Simulation summary

- AlN, vacancy–Ga complex (Va_Al–Ga_Al), charge -2, spin 1/2, about Cs symmetry, nucleus: Al with 4 N at 1.80 to 1.93 Å, 3.8 Å from the atom with the most spin, mean of 2 alike: HSE06 (remark: the isotropic part lacks core polarization) isotropic component of the aluminum-27 hyperfine interaction -1.51 MHz, axial part b of the aluminum-27 hyperfine interaction (A∥ = A_iso + 2b) 0.32 MHz
- α-Al2O3 [R-3c], Zn on Al's site next to Zn on Al's site, charge +1, spin 3/2, about C1 symmetry, nucleus: Al with 6 O at 1.83 to 1.98 Å, 1.95 Å from the atom with the most spin: DD-PBE0 on HSE06 geometries (remark: the ground state is unsure; the isotropic part lacks core polarization) isotropic component of the aluminum-27 hyperfine interaction -9.37 MHz, axial part b of the aluminum-27 hyperfine interaction (A∥ = A_iso + 2b) -0.16 MHz